| Formula | Functional | Remark | Decadic logarithm of k∞ in s⁻¹ at a temperature of 200 °C | Decadic logarithm of k∞ in s⁻¹ at a temperature of 300 °C | Decadic logarithm of k∞ in s⁻¹ at a temperature of 400 °C |
|---|---|---|---|---|---|
| gas-phase reaction GeCl3(NMe2) → GeHCl3 + MeN=CH2 | transition-state theory on PBE0-D3(BJ) | not checked against measurements | -19.8 | -14.0 | -9.9 |
| gas-phase reaction ZnMe(NHEt) → ZnHMe + HN=CHMe | transition-state theory on ωB97M-V//PBE0-D3(BJ) | not checked against measurements | -5.8 | -2.5 | -0.1 |
| gas-phase reaction Hf(NHEt)(NMe2)3 → HfH(NMe2)3 + HN=CHMe | transition-state theory on PBE0-D3(BJ) | not checked against measurements; the saddle lies below the separated products | -6.2 | -2.8 | -0.5 |
| the gas-phase reaction SnMe3(NHEt) → SnHMe3 + HN=CHMe | transition-state theory on CCSD(T)//PBE0-D3(BJ) | not checked against measurements | -14.7 | -9.8 | -6.4 |
| the gas-phase reaction MoHBr3 → MoBr2 + HBr | transition-state theory on PBE0-D3(BJ)//ωB97M-V | not checked against measurements; the products need a change of spin | -13.6 | -8.7 | -5.2 |
| gas-phase reaction La(vinyl)3 → LaH(vinyl)2 + C2H2 | transition-state theory on CCSD(T)//PBE0-D3(BJ) | not checked against measurements; the saddle lies below the separated products | -4.0 | -0.7 | 1.5 |
| gas-phase reaction BH2Me → BH + CH4 | transition-state theory on CCSD(T)//PBE0-D3(BJ) | not checked against measurements | -29.7 | -22.2 | -16.8 |
| gas-phase reaction TiCl3(StBu) → TiCl3(SH) + Me2C=CH2 | transition-state theory on r²SCAN-D4//ωB97M-V | not checked against measurements; a lower saddle may have been missed | -1.0 | 1.6 | 3.4 |
| the gas-phase reaction Si(NMe2)3(OEt) → SiH(NMe2)3 + MeCHO | transition-state theory on CCSD(T)//PBE0-D3(BJ) | not checked against measurements | -21.0 | -15.0 | -10.8 |
| gas-phase reaction Ti(NEtMe)4 → TiH(NEtMe)3 + MeN=CHMe | transition-state theory on PBE0-D3(BJ) | not checked against measurements | -9.1 | -5.3 | -2.6 |
| gas-phase reaction Se(OEt)2 → Se(OH)(OEt) + C2H4 | transition-state theory on ωB97M-V//PBE0-D3(BJ) | not checked against measurements | -14.0 | -9.1 | -5.6 |
| the gas-phase reaction GaMe2(NMe2) → GaHMe2 + MeN=CH2 | transition-state theory on ωB97M(2)//PBE0-D3(BJ) | not checked against measurements | -5.5 | -2.2 | 0.2 |
| the gas-phase reaction Hf(iBu)4 → HfH(iBu)3 + Me2C=CH2 | transition-state theory on ωB97M(2)//PBE0-D3(BJ) | not checked against measurements; the saddle lies below the separated products | 1.5 | 3.5 | 5.0 |
| gas-phase reaction Zr(NMe2)3(OiPr) → Zr(NMe2)3(OH) + propene | transition-state theory on PBE0-D3(BJ) | not checked against measurements | -16.1 | -10.9 | -7.3 |
| gas-phase reaction AsH2(NHMe) → AsH + MeNH2 | transition-state theory on ωB97M-V//PBE0-D3(BJ) | not checked against measurements; the products need a change of spin | -8.0 | -4.3 | -1.6 |
| gas-phase reaction Si(nPr)4 → SiH(nPr)3 + propene | transition-state theory on CCSD(T)//PBE0-D3(BJ) | not checked against measurements | -25.4 | -18.6 | -13.7 |
| gas-phase reaction Nb(NtBu)(OiPr)3 → Nb(NtBu)(OH)(OiPr)2 + propene | transition-state theory on ωB97M-V//PBE0-D3(BJ) | not checked against measurements | -15.0 | -9.9 | -6.3 |
| the gas-phase reaction La(tBu)3 → LaH(tBu)2 + Me2C=CH2 | transition-state theory on CCSD(T)//PBE0-D3(BJ) | not checked against measurements; the saddle lies below the separated products | 7.6 | 8.5 | 9.2 |
| gas-phase reaction SbH2(iBu) → SbH + isobutane | transition-state theory on PBE0-D3(BJ) | not checked against measurements; the products need a change of spin | -6.0 | -2.6 | -0.2 |
| the gas-phase reaction ZnCl(NiPr2) → ZnCl(NHiPr) + propene | transition-state theory on r²SCAN-D4//PBE0-D3(BJ) | not checked against measurements | -15.1 | -10.2 | -6.7 |
| gas-phase reaction GeH3(OMe) → GeH4 + HCHO | transition-state theory on r²SCAN-D4//PBE0-D3(BJ) | not checked against measurements; a structure keeps a stray imaginary mode | -16.7 | -11.5 | -7.9 |
| gas-phase reaction BH2(iBu) → BH + isobutane | transition-state theory on CCSD(T)//PBE0-D3(BJ) | not checked against measurements | -29.1 | -21.7 | -16.5 |
| gas-phase reaction ZnMe(OiPr) → ZnHMe + Me2CO | transition-state theory on ωB97M-V//PBE0-D3(BJ) | not checked against measurements | -2.1 | 0.6 | 2.5 |
| gas-phase reaction Ti(NMe2)3(OtBu) → Ti(NMe2)3(OH) + Me2C=CH2 | transition-state theory on PBE0-D3(BJ)//ωB97M-V | not checked against measurements | -13.4 | -8.7 | -5.3 |